Q: What does ωB97M-V//ωB97X-D3(BJ) give for the gas-phase dissociative ionization e⁻ + Rh(acac)(cod) → Rh(acac) + cod⁺ + 2 e⁻ (acac: acetylacetonato, cod: 1,5-cyclooctadiene) (remark: not checked against measurements; a ground state's spin is unsure; spin-contaminated)?
A: The thermochemical threshold energy at 0 K is 12.10 eV.

Task: estimate the detailed balance with unit sticking on rev-vdW-DF2 result for N₂ adsorbed on the (010) surface of NiSi with mixed Ni/Si termination (lattice parameters b < a < c) (remark: this method missed its lab check on binding energies).
Answer: log10 of the desorption rate constant in s⁻¹ (200 °C) 12.0, log10 of the desorption rate constant in s⁻¹ (300 °C) 12.5 and log10 of the desorption rate constant in s⁻¹ (400 °C) 12.8

Q: What does r2SCAN+rVV10//rev-vdW-DF2 give for the Langmuir–Hinshelwood step ZnBr(a) + H(a) → Zn(a) + HBr(a) on the (110) face of Mo (remark: this method puts whole depositions too far uphill)?
A: The reaction energy (each species adsorbed separately) is 2.14 eV.

Q: What does harmonic transition-state theory on r2SCAN+rVV10//rev-vdW-DF2 give for the reaction Al(Me-amd)Cl* → Al(Me-amd)* + Cl* on Al-terminated θ-CuAl2(001) (Me-amd: N,N'-dimethylacetamidinate) (remark: the same calculation in rev-vdW-DF2 missed its lab check on barriers)?
A: The log10 of the forward rate constant in s⁻¹ (200 °C) is 4.8, the log10 of the forward rate constant in s⁻¹ (300 °C) is 6.2, the log10 of the forward rate constant in s⁻¹ (400 °C) is 7.2 and the log10 of the backward rate constant in s⁻¹ (300 °C, per site at unit coverages) is 10.0.

Task: estimate the RPBE ΔSCF on r2SCAN+rVV10 geometries result for an O atom (in C3H5O; bonded to C, and to Ir of the surface) of reacted EtCOOH (split into C3H5O (on Ir and O) and OH (on Ir)) on (111) surface of iridium with 25% of its fcc hollows occupied by oxygen in a 2×2 superstructure (adsorbate coverage of 0.98 per nm²) (remark: its lab check passed, but had no case like this; other products may be lower).
Answer: core-level O 1s binding energy (from the Fermi level, calibrated to one measured line) 531.13 eV

Q: What does rev-vdW-DF2//r2SCAN+rVV10 give for SiH2Cl2 adsorbed on bare Si(100), with buckled dimers (p(2×2)) (coverage 0.85 per nm², reacted: split into SiH2Cl (on Si) and Cl (on Si), 1 Si-Cl bond opened) (remark: the same calculation in r2SCAN+rVV10 missed its lab check; other products may be lower)?
A: The reactive adsorption energy from the gas (negative if exothermic) is -2.21 eV.

Q: What does rev-vdW-DF2 give for the reaction Ta((CH3)3CN)(N(CH3)2)2* → Ta(N(CH3)2)2* + (CH3)3CN* on N-terminated ε-TaN(10-11) (remark: this method puts whole depositions too far uphill)?
A: The reaction energy (each species adsorbed separately) is 0.00 eV.

Task: estimate the harmonic transition-state theory on rev-vdW-DF2 result for the surface reaction SiCl₂N(CH₃)₂* → SiClN(CH₃)₂* + Cl* on the Si-terminated IrSi(011) surface (axes b < a < c) (remark: this method missed its lab check on barriers).
Answer: log10 of the forward rate constant in s⁻¹ (200 °C) 10.0, log10 of the forward rate constant in s⁻¹ (300 °C) 10.5, log10 of the forward rate constant in s⁻¹ (400 °C) 10.8 and log10 of the backward rate constant in s⁻¹ (300 °C, per site at unit coverages) 5.6

Q: What does ωB97X-D3(BJ) give for gaseous AlMe2(Me-amd) (name: (N,N'-dimethylacetamidinato)dimethylaluminium)?
A: The Al-C distance (center to ligand) is 1.962 Å, the Al-N distance (center to ligand) is 1.947 Å, the C-Al-C angle is 120 degrees, the C-Al-N angle is 114 degrees and the N-Al-N angle is 69 degrees.

Q: What does B2GP-PLYP-D3(BJ)//ωB97X-D3(BJ) give for the gas-phase dissociative ionization e⁻ + Sn(OH)(Me-amd) → Sn(Me-amd) + OH⁺ + 2 e⁻ (Me-amd: N,N'-dimethylacetamidinato) (remark: not checked against measurements)?
A: The thermochemical threshold energy at 0 K is 16.84 eV.

Q: What does rev-vdW-DF2 on r2SCAN+rVV10 geometries give for one Ne atom in a-ZrO₂ (one amorphous cell, at its Zr4O4 ring bottleneck, nearest atom 1.56 Å from the center in the gas-free matrix, minimum penetrant–matrix distance Ne–O 2.07 Å) (remark: not checked against measurements; a learned potential made the glass)?
A: The barrier to permeation (highest point of the easiest path through the glass, relative to the free gas) is 2.75 eV and the barrier to diffusion (highest point of the easiest path through the glass, relative to the lowest site) is 2.33 eV.

Q: What does scalar-relativistic PBE0 give for an isolated pair of neutral Mo and Au atoms (lowest electronic state found, relative to the separate atoms) (remark: not checked against measurements)?
A: The interaction energy (0.8 Å apart) is 703.0 eV, the interaction energy (0.9 Å apart) is 421.3 eV, the interaction energy (1 Å apart) is 258.0 eV, the interaction energy (1.1 Å apart) is 161.0 eV, the interaction energy (1.2 Å apart) is 102.0 eV and the interaction energy (1.3 Å apart) is 65.34 eV.

Task: estimate the ωB97M-V//ωB97X-D3(BJ) result for the gas-phase dissociative ionization e⁻ + SeOF → SeF⁺ + O + 2 e⁻ (remark: not checked against measurements).
Answer: thermochemical threshold energy at 0 K 14.06 eV

Task: estimate the r2SCAN+rVV10 result for the band of the O-H stretch of OH bonded to Hf (the 3rd highest in wavenumber of 3 such; one mode per cell) at the reacting site before the step Hf-O-H* + SiCl4 → Hf-O-SiCl3* + HCl (earlier: HfCl4 binds at O-H and loses Cl as HCl, then H2O replaces the grafted group's Cl with OH, releasing HCl (three times)) on α-cristobalite SiO₂(101) surface with 4.9 single silanol groups per nm² (lateral cell size 1.6 nm²) (remark: not checked against measurements).
Answer: infrared intensity (per cell, field normal to the surface) 19 km/mol

Q: What does CCSD(T)//ωB97X-D3(BJ) give for the CHF₂ + Cl⁺ + 2e⁻ channel in the electron ionization of gas-phase CHF₂Cl?
A: The thermochemical threshold energy at 0 K is 16.54 eV.

Task: estimate the r2SCAN-D4//ωB97X-D3(BJ) result for electron-attachment-induced O₂CH loss from gas-phase ZrCl₃(O₂CH) giving ZrCl₃⁻ (remark: not checked against measurements; a ground state's spin is unsure).
Answer: thermochemical threshold energy at 0 K 3.72 eV

Q: What does HSE06//r2SCAN+rVV10 give for the reaction N(surface) + 3 HF(g) → 3 F(surface) + NH3(g) on β-Si₃N₄(0001) precovered with 6.0 F/nm² and 6.0 NH/nm², with 0.7 N/nm² each then replaced by 3 F (lateral cell area of 1.50 nm²) (remark: not checked against measurements; a rebuilt layer, which a real surface needn't reach)?
A: The mean reaction energy (from zero up to this coverage) is -2.25 eV.

Q: What does r2SCAN on r2SCAN+rVV10 geometries give for a Ti atom (bonded to 4 Cl, and to O of the surface) of intact adsorbed TiCl4 on pristine monoclinic HfO₂(1̄11) (adsorbate coverage of 0.76 per nm²) (remark: less sure, as electrons probably drifted into a level that the hole pulls down)?
A: The Bader charge of Ti (with the core hole, counting its charge) is 1.83 e and the adsorbate's gain of Bader electrons with the core hole (which overstates the charge transfer) is 0.55.

Q: What does r2SCAN give for zinc-blende-type ZnO alloyed with Mg at a cation fraction of 25% (zero stress, one Zn₃₆Mg₁₂O₄₈ special quasirandom structure (SQS)) (remark: the same calculation in HSE06 missed its lab check)?
A: The calculated band gap (counting any defect levels) is 1.7 eV.

Q: What does rev-vdW-DF2 give for an adatom of Ti on the Se face on free-standing monolayer MoSSe (Janus 2H) (remark: such values missed their lab check)?
A: The transition level above valence band (+2/+1) is -0.27 eV, the transition level below conduction band (+2/+1) is 1.88 eV and the transition level relative to the vacuum level (+2/+1) is -6.13 eV.

Task: estimate the HSE06 on r2SCAN geometries result for an O atom (bonded to 1 Ga and 2 Zn; 2.88 Å from the defect) at an O vacancy holding one H (charge -1; as H on metal; the missing O was bonded to 1 Ga and 3 Zn; nearest metals Zn at 1.4 Å, Zn at 1.9 Å, Zn at 2.0 Å, Ga at 2.3 Å and Zn at 3.3 Å) in amorphous GaZnO_x (Ga/Zn = 1/5) (remark: such values missed their lab check; a learned potential made the glass; it may ionize in a larger cell; metals trap two of the electrons, and in HSE06 such forms are almost never as stable as charge +1).
Answer: quadrupole coupling C_Q of ¹⁷O 3.40 MHz

Q: What does r2SCAN+rVV10//rev-vdW-DF2 give for Rh2Al5 [P63/mmc]?
A: The harmonic enthalpy of formation at 298 K is -0.780 eV/atom.

Q: What does r2SCAN+rVV10//rev-vdW-DF2 give for the reaction Cu(hfac)2* → Cu(CF3C(O)CC(CF3)O)(hfac)* + H* on Cu(111) (hfac: hexafluoroacetylacetonate) (remark: this method puts whole depositions too far uphill)?
A: The reaction energy (each species adsorbed separately) is 0.08 eV.

Q: What does HSE06-D3(BJ)//r2SCAN+rVV10 give for the etch step (*Ge)2(*GeH)SiH + H2O(g) → (*Ge)2SiH(OH) + *GeH2 (H2O breaking the Si-Ge dimer bond) on Si₀.₅Ge₀.₅(100)-(2×1) with one H per dimer atom (bonded neighbors of one Si in the initial state: H (1.49 Å), Ge (2.38 Å), Ge (2.39 Å), Ge (2.44 Å), lateral cell area 1.22 nm²) (remark: r2SCAN+rVV10 missed its lab check on barriers; one random arrangement of the alloy)?
A: The activation barrier (from the adsorbed state) is 1.17 eV, the transition-state energy (relative to the separated reactants) is 1.01 eV, the reverse barrier is 1.60 eV and the overall barrier (largest rise from any state to a later one) is 1.17 eV.

Task: estimate the r2SCAN result for a free-standing 1.81 nm thick (110) film of MoSi2 [I4/mmm] (8 atomic layers, with 5.6 F atoms/nm² adsorbed in an ordered layer on the top face) (remark: this method missed its lab check on elements' work functions).
Answer: work function (mean of the top and bottom faces) 4.83 eV

Q: What does r2SCAN+rVV10 give for polar orthorhombic (space group No. 29) Hf₀.₅Zr₀.₅O₂ with Ge on 3.12% of cation sites and uncompensated V_O on 3.12% of the O sublattice (σ = 0, Zr₁₆Hf₁₅GeO₆₂ SQS (one configuration), homogeneous P reversal through Pbcm, O anions traversing the metal planes) (remark: this method missed its lab check; real films switch at far lower fields)?
A: The intrinsic coercive field from the path's steepest slope (forward) is 13.3 MV/cm and the intrinsic coercive field from the path's steepest slope (backward) is 13.5 MV/cm.

Q: What does r2SCAN+rVV10 on rescaled r2SCAN geometries give for C bound to the Al vacancy in Al₃Sc [No. 221] (C coordination: 3 Al + 2 Sc, incl. E_f(V_Al) vs. elemental Al, C source: CH₄, H₂ released) (remark: not checked against measurements)?
A: The solution energy (without zero-point energy) is 3.67 eV and the solution energy (with zero-point energy from r2SCAN) is 3.11 eV.

Q: What does r2SCAN give for cleavage on the (111) plane of NaCl [Fm-3m] (cut between atomic planes 1.62 Å apart, with Na outermost on one side and Cl on the other) (remark: not checked against measurements; may depend on the slab's thickness)?
A: The relaxed work of separation (both faces together, in the 1×1 cell) is 3.52 J/m², the rigid work of separation (both faces together, unrelaxed) is 3.74 J/m² and the rigid work of separation per broken bond is 1.06 eV.

Q: What does r2SCAN + Boltzmann transport with a constant relaxation time give for zeta-Fe2N-type V₂C (geometry optimized at the r²SCAN level, axis convention a < c < b) (remark: this method missed its lab check on Hall coefficients for a constant mean free path)?
A: The ordinary weak-field Hall coefficient at 295 K (negative if electron-like) (field along a) is 6.75 ×10⁻¹⁰ m³/C, the ordinary weak-field Hall coefficient at 295 K (negative if electron-like) (field along b) is 0.102 ×10⁻¹⁰ m³/C, the ordinary weak-field Hall coefficient at 295 K (negative if electron-like) (field along c) is 3.44 ×10⁻¹⁰ m³/C and the ordinary weak-field Hall coefficient at 295 K (negative if electron-like) (averaged over directions) is 3.43 ×10⁻¹⁰ m³/C.

Q: What does PBEsol on HSE06 geometries give for a Zn vacancy defect adjacent to substitutional Al on the Zn site in ZnO (charge 0, spin 1/2, about C1 symmetry, nucleus: O with 4 Zn at 1.96 to 1.99 Å, 3.0 Å from the atom with the most spin)?
A: The isotropic ¹⁷O hyperfine coupling a is -1.47 MHz, the axial ¹⁷O hyperfine coupling b (A∥ = a + 2b) is -7.04 MHz, the quadrupole coupling eQVzz/h of ¹⁷O is -0.52 MHz and the net spin on the atom (in its Voronoi cell) is 0.042 electrons.

Q: What does PBEsol give for Sn at the coincidence interface of Al(111) with Al2-terminated α-Al2O3(0001) (one impurity atom per 0.83 nm², near-coincidence match of 3:1 surface cells, in-plane rotation 30°, misfit accommodated by straining Al₂O₃ 2.8% and 2.8%) (remark: the same calculation in r2SCAN missed its lab check; an idealized interface, with no sites tried inside the Al2O3; the interface's composition is only metastable; the fracture surfaces are metastable; the conductor would break within itself first)?
A: The Rice-Wang change in the work of separation per solute atom (negative if embrittling) (solute on the Al fracture surface) is -0.62 eV.

Task: estimate the RPBE//rev-vdW-DF2 result for HCO adsorbed on Ru(0001) (remark: the same calculation in rev-vdW-DF2 missed its lab check; some starts fell apart, so it may be short-lived).
Answer: formation energy (against CH4(g), H2O(g) and H2(g)) 1.88 eV